AlRhTh in P-62m, (10-10) slab, 18.4 Å film | PBEsol | surface energy σ 1.7 J/m^2
Na2Li4InSb in R-3m, (10-10) surface, 6.9 Å film | PBEsol | surface energy σ 0.6 J/m^2
marcasite-type FeSe2, (010) slab, 14.5 Å film | PBEsol (remark: doubtful: it includes the strain energy of another functional's geometry) | surface energy σ 1.2 J/m^2
alpha-GeTe in R3m, (11-20) surface, 4.2 Å film | PBEsol | surface energy σ 0.3 J/m^2
RhNiAl2 in P4/mmm, (110) surface, 6.3 Å film | PET-OMat-S (machine-learned potential) | surface energy σ 1.6 J/m^2
Al4PAs3 in Cm, (010) slab, 7.9 Å film | r2SCAN | surface energy σ 0.8 J/m^2
NiAs-type MgTe in P63/mmc, (10-10) surface, 7.3 Å film | PBE | surface energy σ 0.4 J/m^2
ZrO2 in Pca2_1, (100) slab, 7.9 Å film | PBEsol (remark: doubtful: a label or description may not fit the structure that was computed) | surface energy σ 1.4 J/m^2 [experiment: ZrO2 (monoclinic, P21/c): mean surface energy 1.9 J/m² (surface enthalpy, derived from calorimetric data)]
orthorhombic MnP, (001) slab, 11.7 Å film | PBEsol (remark: doubtful: it includes the strain energy of another functional's geometry) | surface energy σ 2.4 J/m^2
ε-Ti2N in P4_2/mnm, (001) slab, 6.0 Å film | PBEsol | surface energy σ 3.0 J/m^2
TiGeSi in Fdd2, (110) slab, 4.2 Å film | PBEsol | surface energy σ 1.6 J/m^2
PdNiGe2 in Pmn21, (100) surface, 5.3 Å film | LDA (remark: doubtful: it includes the strain energy of another functional's geometry) | surface energy σ 1.5 J/m^2
chalcopyrite ZnSiAs2 in I-42d, (110) slab, 5.9 Å film | PBEsol | surface energy σ 0.8 J/m^2
W2Nb in Fmmm, (010) slab, 9.1 Å film | PBE | surface energy σ 2.9 J/m^2
half-Heusler NiScSb in F-43m, (110) slab, 6.4 Å film | SevenNet-l3i5 (machine-learned potential) | surface energy σ 1.3 J/m^2
InAgAu in R3m, (11-20) slab, 6.2 Å film | MACE-MPA-0 (machine-learned potential) | surface energy σ 0.4 J/m^2